{"formula": "grain boundary diffusion of N along the Σ5 (310)[001] symmetric tilt grain boundary in fcc Cu", "xc": "RPBE", "remark": "the same calculation in r2SCAN missed its lab check", "activation energy for migration of interstitial N along [001] [eV]": 0.56, "activation energy for migration of interstitial N along [1-30] [eV]": 0.82}